Computed values

At the CCSD(T)//PBE0-D3(BJ) level, the gas-phase reaction Zr(SMe)4 → Zr(SMe)3 + SMe (remark: not checked against measurements) shows a bond dissociation enthalpy (BDE) at 298 K of 356.2 kJ mol⁻¹.
According to r²SCAN-D4//PBE0-D3(BJ), the gas-phase reaction AlMe2(NiPr2) → AlMe2 + NiPr2 (remark: not checked against measurements) has a bond dissociation enthalpy (BDE) at 298 K of 357.0 kJ mol⁻¹.
According to CCSD(T)//PBE0-D3(BJ), the gas-phase reaction InHEt2 → InHEt + Et (remark: not checked against measurements) has a bond dissociation enthalpy (BDE) at 298 K of 244.8 kJ mol⁻¹.
At the ωB97M(2)//PBE0-D3(BJ) level, the gas-phase reaction Ti(CF3)(OMe)3 → Ti(OMe)3 + CF3 shows a bond dissociation enthalpy (BDE) at 298 K of 260.8 kJ mol⁻¹.
At the ωB97M-V//PBE0-D3(BJ) level, the gas-phase reaction Hf(NMe2)3(OSiH3) → Hf(NMe2)3 + OSiH3 (remark: not checked against measurements) shows a bond dissociation enthalpy (BDE) at 298 K of 590.7 kJ mol⁻¹, a reaction Gibbs energy, ΔrG, at T = 298 K and p = 1 bar of 542 kJ mol⁻¹, a reaction Gibbs energy, ΔrG, at T = 500 K and p = 1 bar of 505 kJ mol⁻¹ and a reaction Gibbs energy, ΔrG, at T = 700 K and p = 1 bar of 468 kJ mol⁻¹.
According to ωB97M-V//PBE0-D3(BJ), the gas-phase reaction SbFCl2 → SbCl2 + F has a bond dissociation enthalpy (BDE) at 298 K of 449.4 kJ mol⁻¹, a reaction Gibbs energy, ΔrG, at T = 298 K and p = 1 bar of 410 kJ mol⁻¹, a reaction Gibbs energy, ΔrG, at T = 500 K and p = 1 bar of 383 kJ mol⁻¹ and a reaction Gibbs energy, ΔrG, at T = 700 K and p = 1 bar of 356 kJ mol⁻¹.
At the CCSD(T)//PBE0-D3(BJ) level, the gas-phase reaction WCl5(NH2) → WCl4(NH2) + Cl shows a bond dissociation enthalpy (BDE) at 298 K of 183.4 kJ mol⁻¹.
At the CCSD(T)//PBE0-D3(BJ) level, the gas-phase reaction HfF2(OH)2 → HfF2(OH) + OH (remark: not checked against measurements) shows a bond dissociation enthalpy (BDE) at 298 K of 557.3 kJ mol⁻¹.
According to ωB97M-V//PBE0-D3(BJ), the gas-phase reaction Zr(MeCp)2Me(OMe) → Zr(MeCp)2(OMe) + Me (remark: not checked against measurements) has a bond dissociation enthalpy (BDE) at 298 K of 252.5 kJ mol⁻¹, a reaction Gibbs energy, ΔrG, at T = 298 K and p = 1 bar of 203 kJ mol⁻¹, a reaction Gibbs energy, ΔrG, at T = 500 K and p = 1 bar of 169 kJ mol⁻¹ and a reaction Gibbs energy, ΔrG, at T = 700 K and p = 1 bar of 136 kJ mol⁻¹.
At the r²SCAN-D4//PBE0-D3(BJ) level, the gas-phase reaction Hf(NMe2)3(OMe) → Hf(NMe2)2(OMe) + NMe2 (remark: not checked against measurements) shows a bond dissociation enthalpy (BDE) at 298 K of 360.5 kJ mol⁻¹.
According to PBE0-D3(BJ), the gas-phase reaction Ti(iBu)Cl3 → TiCl3 + iBu has a bond dissociation enthalpy (BDE) at 298 K of 202.2 kJ mol⁻¹ and an entropy of reaction at 298 K and 1 bar of 190 J/(mol K).
At the PBE0-D3(BJ) level, the gas-phase reaction ZnMe2(NHMe2) → ZnMe2 + HNMe2 (remark: not checked against measurements) shows a bond dissociation enthalpy (BDE) at 298 K of 36.7 kJ mol⁻¹ and an entropy of reaction at 298 K and 1 bar of 134 J/(mol K).
At the ωB97M-V//PBE0-D3(BJ) level, the gas-phase reaction AlMe2(OEt) → AlMe2 + OEt (remark: not checked against measurements) shows a bond dissociation enthalpy (BDE) at 298 K of 489.8 kJ mol⁻¹, a reaction Gibbs energy, ΔrG, at T = 298 K and p = 1 bar of 439 kJ mol⁻¹, a reaction Gibbs energy, ΔrG, at T = 500 K and p = 1 bar of 403 kJ mol⁻¹ and a reaction Gibbs energy, ΔrG, at T = 700 K and p = 1 bar of 366 kJ mol⁻¹.
At the PBE0-D3(BJ) level, the gas-phase reaction ReO3(OH) → ReO3 + OH (remark: not checked against measurements) shows a bond dissociation enthalpy (BDE) at 298 K of 437.1 kJ mol⁻¹ and an entropy of reaction at 298 K and 1 bar of 152 J/(mol K).
According to r²SCAN-D4//PBE0-D3(BJ), the gas-phase reaction SnMe3(iPr-amd) → SnMe3 + iPr-amd (iPr-amd: N,N'-diisopropylacetamidinato) (remark: not checked against measurements) has a bond dissociation enthalpy (BDE) at 298 K of 278.9 kJ mol⁻¹.
According to r²SCAN-D4//PBE0-D3(BJ), the gas-phase reaction SnCl2(SMe2) → SnCl2 + Me2S (remark: not checked against measurements) has a bond dissociation enthalpy (BDE) at 298 K of 87.3 kJ mol⁻¹.
According to PBE0-D3(BJ), the gas-phase reaction AlMeCl2(SMe2) → AlMeCl2 + Me2S (remark: this method missed its lab check) has a bond dissociation enthalpy (BDE) at 298 K of 109.2 kJ mol⁻¹ and an entropy of reaction at 298 K and 1 bar of 158 J/(mol K).
According to r²SCAN-D4//PBE0-D3(BJ), the gas-phase reaction B(OH)3 → B(OH)2 + OH (remark: not checked against measurements) has a bond dissociation enthalpy (BDE) at 298 K of 589.1 kJ mol⁻¹.
At the ωB97M(2)//PBE0-D3(BJ) level, the gas-phase reaction AgI → Ag + I shows a bond dissociation enthalpy (BDE) at 298 K of 237.4 kJ mol⁻¹.
According to r²SCAN-D4//PBE0-D3(BJ), the gas-phase reaction VO(OMe)3 → VO(OMe)2 + OMe (remark: not checked against measurements) has a bond dissociation enthalpy (BDE) at 298 K of 369.2 kJ mol⁻¹.
According to ωB97M-V//PBE0-D3(BJ), the gas-phase reaction AgBr → Ag + Br has a bond dissociation enthalpy (BDE) at 298 K of 279.6 kJ mol⁻¹, a reaction Gibbs energy, ΔrG, at T = 298 K and p = 1 bar of 253 kJ mol⁻¹, a reaction Gibbs energy, ΔrG, at T = 500 K and p = 1 bar of 234 kJ mol⁻¹ and a reaction Gibbs energy, ΔrG, at T = 700 K and p = 1 bar of 215 kJ mol⁻¹.
According to ωB97M-V//PBE0-D3(BJ) in PySCF, the gas-phase reaction ZnMe(CF3) → ZnMe + CF3 (remark: this method missed its lab check) has a bond dissociation enthalpy (BDE) at 298 K of 313.5 kJ mol⁻¹.
According to PBE0-D3(BJ), the gas-phase reaction TeH(NHMe) → TeH + NHMe (remark: not checked against measurements; spin-orbit coupling is treated only roughly) has a bond dissociation enthalpy (BDE) at 298 K of 182.8 kJ mol⁻¹ and an entropy of reaction at 298 K and 1 bar of 149 J/(mol K).
According to ωB97M-V//PBE0-D3(BJ), the gas-phase reaction AsH2(NHMe) → AsH2 + NHMe (remark: not checked against measurements) has a bond dissociation enthalpy (BDE) at 298 K of 245.5 kJ mol⁻¹, a reaction Gibbs energy, ΔrG, at T = 298 K and p = 1 bar of 196 kJ mol⁻¹, a reaction Gibbs energy, ΔrG, at T = 500 K and p = 1 bar of 162 kJ mol⁻¹ and a reaction Gibbs energy, ΔrG, at T = 700 K and p = 1 bar of 129 kJ mol⁻¹.